## clean (100)-oriented MgO surface, surface Mg atom (bonded to 5 O, and to Cl of the adsorbate; level with the adsorbate-free surface's top heavy atom) beside the adsorbed product of the step Si2Cl6 → SiCl3* + SiCl3* (SiCl3 = trichlorosilyl), θ = 0.71 nm⁻²
PBEsol ΔSCF on r2SCAN+rVV10 geometries results
remark: its lab check passed, but had no case like this; the product may have lower forms
Mg 2p3/2 relative binding energy (substrate line set to zero): 0.88 eV